Computed values

formula & space group & system & theory & remark & result \\
\hline
Hf$_3$ZrS$_7$Se & No. 156 & - & DD-RSH-CAM & - & calculated widest gap near the Fermi level 1.357 eV; calculated gap between filled and empty levels 1.357 eV \\
GaAlAsSb(0 1 0) surface & No. 25 & 10.5 Å thick film & HISS & - & ionization potential 5.32 eV \\
Au2SnBi & P-6m2 & - & r2SCAN meta-GGA & - & density of states within about 0.2 eV of the Fermi level 0.439 states/eV per atom \\
YIr$_2$P$_2$(1 0 0) surface & No. 129 & 4.1 Å thick film & r2SCAN meta-GGA & - & mean distance to the nearest neighbour 2.428 Å; distance between the film's outermost nuclei 2.512 Å; shortest distance between two atoms 2.308 Å \\
PtCu & I41/amd & - & WC & - & density of states within about 0.2 eV of the Fermi level 0.878 states/eV per atom; mean Fermi velocity 2.575 10⁵ m/s \\
Ag$_3$NbSe$_2$Te$_2$ & No. 35 & neutral $\mathrm{Nb_{Te}}$, periodic cell with 32 atoms & WC & - & net spin moment of the cell 3 μB; largest spin moment on one atom 2.198 μB \\
Ni$_5$Al & No. 189 & - & DFT (PBEsol) & without LO-TO splitting & top optical phonon 346 cm⁻¹ \\
VNi$_8$(1 0 0) surface & No. 139 & 11.1 Å thick film & MEAM (force field) & - & surface energy 2.28 J/m² \\
Ba$_2$As & No. 139 & - & HSE06 hybrid DFT & - & density of states within about 0.2 eV of the Fermi level 0.456 states/eV per atom \\
Fe$_6$Ga$_2$B & No. 157 & - & DFT (PBEsol) & - & density of states within about 0.4 eV of the Fermi level 0.746 states/eV per atom; spin polarisation near the Fermi level -31.21 %; largest spin moment on one atom 2.313 μB \\
LaCoPO(1 0 0) surface & No. 129 & 3.9 Å thick film & DFT (PBEsol) & doubtful & density of states within about 0.2 eV of the Fermi level 0.511 states/eV per atom \\
ferberite (FeWO4) & P2/c & (001) surface, 9.8 Å film & DFT (PBEsol) & - & net moment 0.67 μB per atom \\
Sc$_4$Rh$_3$Cu(1 1 0) surface & No. 123 & 9.0 Å thick film & HSE06 hybrid DFT & doubtful: it includes the strain energy of another functional's geometry & surface energy 1.64 J/m² \\
MgTaRh$_2$ & No. 123 & $\mathrm{Hf_{Ta}}$, 1/8 substitution & AM05 & - & density of states within about 0.4 eV of the Fermi level 0.765 states/eV per atom \\
YMn₃Al₂Ga₂O₁₂ & C2/m, No. 12 & - & DFT (PBEsol) & not the ground state & energy of formation -2.32 eV per atom \\
6H hexagonal perovskite Ba$_3$SrTa$_2$O$_9$ & - & neutral $\mathrm{V_{Ba}}$ (6-fold site), periodic cell with 30 atoms & DFT-LDA & - & largest spin moment on one atom 0.312 μB \\
Au$_5$Zn$_2$Ga$_2$ & No. 12 & - & DFT (PBEsol) & - & density of states within about 0.2 eV of the Fermi level 0.284 states/eV per atom \\
Pt2Al & Pnma & Pd substituting for Pt (site 2 of 2), 12.5% Pd & BEEF-vdW & - & density of states within about 0.4 eV of the Fermi level 0.369 states/eV per atom \\
Ba$_2$ScPbO$_6$ & No. 225 & neutral $\mathrm{V_{Ba}}$, 30-atom supercell, elemental reference states & HSE06 hybrid DFT & doubtful: it includes the strain energy of another functional's geometry & defect formation energy 11.18 eV \\
Nb$_4$SiC$_2$P & No. 187 & $\mathrm{Sn_{Si}}$, 1/4 substitution & r2SCAN meta-GGA & - & density of states within about 0.4 eV of the Fermi level 0.367 states/eV per atom \\
LaIr2SnGe & P4/nmm & - & GAM & - & density of states within about 0.4 eV of the Fermi level 0.676 states/eV per atom \\
In3Al3As4Sb2 & Cm & Sn substituting for In (next to 2 As and 2 Sb), 1 in 9 & PET-OMat-S (machine-learned potential) & - & substitution energy 0.32 eV \\
BaAuGe2 & Cmcm & (001) surface, 8.9 Å film & r2SCAN meta-GGA & - & mean distance to the nearest neighbour 2.753 Å; distance between the film's outermost nuclei 7.052 Å; shortest distance between two atoms 2.416 Å \\
GeS$_2$ & No. 122 & $\mathrm{Ir_{Ge}}$, 1/10 substitution & DFT-LDA & doubtful: it includes the strain energy of another functional's geometry & substitution energy 2.29 eV \\